First-principles data

Task: estimate the DFT (r2SCAN) result for CaTi2O4-type magnesium aluminate.
Answer: ε(0) 14
In experiments on MgAl2O4 (spinel, Fd-3m), the static permittivity is 8.3 (single crystal, 298 K).

Task: estimate the rigid-ion Morse (force field) result for tetragonal Zn3Mg2O5 [#139] ((001) in-plane biaxial strain of +3%, no out-of-plane cell relaxation).
Answer: elastic strain energy 19.09 meV/atom and average in-plane stress (tensile positive) 10.01 GPa

Task: estimate the PET-MAD-S 1.6 (machine-learned potential) result for orthorhombic Ga4NPAs2 [#38] (remark: without LO-TO splitting).
Answer: highest Γ-point phonon frequency 480 cm^-1

Task: estimate the hybrid DFT (HSE06) result for tetragonal magnesium orthogermanate (Mg2GeO4) [#121].
Answer: formation enthalpy -2.3 eV per atom

Task: estimate the SCAN result for hexagonal TlYSe2 [#194].
Answer: theoretical direct gap E_g,dir 2.600 eV

Task: estimate the PET-MAD-S 1.6 (machine-learned potential) result for RuPSe [P21/c] (remark: without LO-TO splitting).
Answer: highest Γ-point phonon frequency 374 cm^-1

Task: estimate the hybrid DFT (HSE06) result for orthorhombic MgCaSrPAs [#36].
Answer: theoretical direct gap E_g,dir 2.034 eV

Task: estimate the WC result for rhombohedral NbAg3SeTe3 [#160] (remark: doubtful: it includes the strain energy of another functional's geometry).
Answer: formation enthalpy -0.1 eV per atom